| crystal | case | theory | remark | result |
|---|---|---|---|---|
| α-cristobalite SiO2(101) with 4.9 single silanols per nm² | reaction O-Hf(OiPr)3* → O-Hf(OH)(OiPr)2* + MeCH=CH2 (alkene elimination; following O-H* + Hf(OiPr)4 → O-Hf(OiPr)3* + iPrOH; the grafted Hf is bonded to one O and one OH of the surface), 1.63 nm² cell | RPBE//r²SCAN+rVV10 | not checked against measurements | reaction energy to the separated products 0.31 eV; reaction energy to separated products at the most favourable site found 0.28 eV; E_adsorbed products − E_reactants, before desorption 0.38 eV; gaseous product desorption energy -0.07 eV |
| reaction Rh(Cp)* + O* → Rh* + cyclo[CH(O)CHCHCHCH]* on Rh(100) | - | RPBE//rev-vdW-DF2 | this method puts whole depositions too far uphill | ΔE_rxn (species adsorbed separately) 0.89 eV |